Calculated properties

Q: What does r²SCAN+U give for MgEu2H6 in P-3m1 (low: 30, high: 60, field: 5)?
A: The T(ΔS_max) is 64 K.

Q: What does r²SCAN give for rhombohedral double perovskite lanthanum nickel manganite?
A: The atomic volume is 11.5 Å³ per atom.

Q: What does DD-r²SCANH with spin-orbit coupling give for ordered In0.75Ga0.25P in P-43m?
A: The smallest vertical gap relative to the band gap E_g, both from DD-r2SCANH is 0.00 eV.

Q: What does r²SCAN give for MnLiSiO4 in Imma?
A: The site magnetic moment (max.) is 3.23 μ_B, the saturation magnetisation μ_0M_s is 0.00 T and the FM stabilisation energy against the most favourable competing order is -22 meV per magnetic atom.

Task: estimate the r²SCAN result for EuH2 in Pnma.
Answer: calculated density 6.38 g/cm³, energy relative to competing phases -42 meV/atom and atomization energy per atom 2.97 eV per atom

Q: What does PBE+D3 give for phosphoryl fluoride in P-3m1 (parts: molecules)?
A: The volume in PBE+D3 is 15.80 Å³ per atom, the lattice energy in PBE+D3 is 38.9 kJ/mol and the lattice energy in PBE+D3, without its dispersion term is 12.0 kJ/mol.

Q: What does lattice Monte Carlo give for 2H-zinc sulfide (kelvin: 1200)?
A: The solid solubility of the Mg compound in the host is 35.7 %, the equilibrium concentration of the host compound in the neighboring NaCl-type phase is 0.1 % and the excess chemical potential μ_ex of the solute at infinite dilution, per formula unit is 167 meV.

Q: What does DD-RSH-CAM with spin-orbit coupling give for zinc oxide?
A: The computed electronic band gap is 3.92 eV.
In the lab, it shows a band gap of 3.2 eV (wurtzite).

Task: estimate the PBEsol bands without spin result for MoNaO3 in Pm-3m (wavelength: 1064).
Answer: Drude plasma energy from the band structure 5.21 eV, screened ħω_p (band structure) 2.14 eV, ε′ (1064 nm, band-structure calculation) -15.6 and band-structure ε_2 at 1064 nm 2.1

Q: What does r²SCAN give for MgZnO2 in P3m1?
A: The high-frequency dielectric constant ε_∞ (r2SCAN) is 3.43.

Q: What does UppASD give for rock-salt europium sulfide (low: 30, high: 60, field: 5)?
A: The temperature-averaged magnetocaloric entropy change (30–60 K, 0–5 T) is 7.5 J/(kg K), the −ΔS_m,pk (0–5 T) is 39.1 J/(kg K) and the Monte Carlo estimate of the magnetic ordering temperature T_C is 11 K.
Measurements on it find a Curie temperature of 16.5 K (NMR).

Q: What does r²SCAN give for Zn2MgO3 in Imm2?
A: The formation enthalpy is -2.04 eV per atom.

Q: What does r²SCAN give for MgZnS2 in R3m?
A: The calculated density is 3.03 g/cm³ and the atomization energy per atom is 3.57 eV per atom.

Task: estimate the r²SCAN result for LiEuN in P42/mmc.
Answer: formation enthalpy -0.77 eV per atom

Task: estimate the r²SCAN result for CuPt-ordered In0.5Ga0.5P in R3m.
Answer: magnetization M 0.00 Bohr magnetons per atom

Q: What does r²SCAN give for PdKF3 in R-3c?
A: The computed electronic band gap is 1.92 eV.